DFT results

Formula & System & Theory & Remark & Average inverse relaxation time for phonon-defect scattering at 1.5 THz (force-constant change ΔK only) [ns⁻¹] & Average inverse relaxation time for phonon-defect scattering at 2 THz (force-constant change ΔK only) [ns⁻¹] & Average inverse relaxation time for phonon-defect scattering at 3 THz (force-constant change ΔK only) [ns⁻¹] & Average inverse relaxation time for phonon-defect scattering at 4 THz (force-constant change ΔK only) [ns⁻¹] & Average inverse relaxation time for phonon-defect scattering at 6 THz (force-constant change ΔK only) [ns⁻¹] & Average inverse relaxation time for phonon-defect scattering at 8 THz (force-constant change ΔK only) [ns⁻¹] \\
\hline
corundum-type gallium sesquioxide & C$_{O}$ defect, net charge -1, 1 unpaired e⁻, 1E20 defects/cc, free-carrier scattering omitted & HSE06 (partly with r²SCAN force constants) + T-matrix and Boltzmann transport & the same calculation in r2SCAN missed its lab check on dopants that give free carriers; the defect's scattering is probably a little low; leaves out scattering by the defect's spin or reorientation; the change in the bonds probably reaches beyond the atoms calculated & 0.56 & 2.1 & 45 & 59 & 33 & 82 \\